Calculated properties

With r²SCAN+rVV10, we obtain for the (100) facet of barium cadmium zinc telluride (Ba2CdZnTe4) [I-42m] a surface energy of 0.53 J/m2.
With r²SCAN+rVV10, we obtain for C17H23 (0001) [P-3] (remark: perhaps lowered by a distortion) a surface energy of 0.08 J/m2.
With DFT-r2SCAN, we obtain for the (101) surface of Ba2PtScO3 [P4/nmm] a surface energy of 0.56 J/m2.
With DFT-r2SCAN, we obtain for intermetallic Mg4Zn7Al10 (0001) [P-3] a surface energy of 0.85 J/m2.